compound  system  functional  remark  Co 2p3/2 core-level shift with respect to the substrate line [eV]
bare Co(0001)  surface Co atom (bonded to 9 Co, and to Cl of the adsorbate; 0.1 Å above the adsorbate-free surface's top heavy atom; one of 3 alike) beside adsorbed atomic Cl, coverage 1.19 per nm²  RPBE ΔSCF on r2SCAN+rVV10 geometries  about the mean of a spin-split line  -0.20